Q: What does DD-PBE0 on HSE06 geometries give for interstitial Fe in monoclinic HfO2 (space group P21/c) (charge 0, spin 1, about C1 symmetry, nucleus: Hf with 7 O at 2.10 to 2.24 Å and 1 Fe at 2.73 Å, 2.73 Å from the atom with the most spin)?
A: The local spin population from Voronoi analysis is -0.139 electrons.

Q: What does PBE0-D3(BJ)//ωB97X-D3(BJ) give for dissociative electron attachment to gas-phase NiO producing Ni⁻ and O (remark: not checked against measurements; the double hybrid and the other functionals disagree)?
A: The reaction threshold energy from thermochemistry at 0 K is 2.57 eV.

Task: estimate the r2SCAN meta-GGA result for Ni on Ta's site in Ta4N3 (space group I4/mmm) (an ordered alloy, the lowest of the inequivalent sites) (remark: not checked against measurements).
Answer: solution energy of Ni relative to bulk Ni and bulk Ta 1.38 eV

Q: What does r2SCAN meta-GGA give for Ru on Al's site in wurtzite AlN (space group P63mc) (remark: the spin is unsure)?
A: The local magnetic moment on the Ru atom in charge state +3, within its PAW sphere is 1.14 Bohr magnetons, the local magnetic moment on the Ru atom in charge state +2, within its PAW sphere is 0.66 Bohr magnetons, the local magnetic moment on the Ru atom in charge state 0, within its PAW sphere is 0.68 Bohr magnetons, the local magnetic moment on the Ru atom in charge state -2, within its PAW sphere is 2.15 Bohr magnetons and the local magnetic moment on the Ru atom in charge state -3, within its PAW sphere is 1.45 Bohr magnetons.

Q: What does DFT-LDA give for polar o-Hf0.5Zr0.5O2 with 9.38% of the cations replaced by Pb and 4.69% of the O sites left vacant as compensation (unstressed, one Zr15Hf14Pb3O61 SQS, +P to −P along the lowest unconstrained path located, 32 f.u. switched) (remark: not checked against measurements)?
A: The activation barrier for ferroelectric switching is 38.8 meV per formula unit.

Task: estimate the ωB97M-V//ωB97X-D3(BJ) result for the gas-phase ligand exchange SiH3N(CH3)2 + Al(C2H5)3 → SiH3CH2CH3 + Al(N(CH3)2)(C2H5)2 (remark: not checked against measurements).
Answer: activation enthalpy ΔH‡ at 298 K for the singlet pathway from isolated reactants -0.8 kJ mol⁻¹

Task: estimate the DFT (PBEsol) result for interfacial S in the coincidence cell of Cu(111) on Ta-terminated trigonal Ta2N(0001) (one impurity atom per 0.72 nm², near-coincidence match of 13:9 surface cells, in-plane rotation 13.9°, misfit accommodated by straining Ta2N -1.2% and -1.2%) (remark: the same calculation in r2SCAN missed its lab check; an idealized interface, with no sites tried inside the Ta2N; the conductor would break within itself first).
Answer: Δ(2γ_int) per solute atom in the Rice-Wang model, solute on the Ta2N fracture surface (negative = embrittling) -3.41 eV

Q: What does HSE06 (relaxed in HSE06) give for the F_O defect in a-In-Ga-Zn-O with a cation ratio of In:Ga:Zn = 2:1:2 (at the oxygen site bound to gallium at 1.82 and 1.85 Å and to zinc at 1.98 Å before defect formation) (remark: a learned potential made the glass; not checked against measurements; one site in one model; includes a lasting rearrangement of the glass)?
A: The (+/−) defect level below the bottom of the conduction band is -0.86 eV.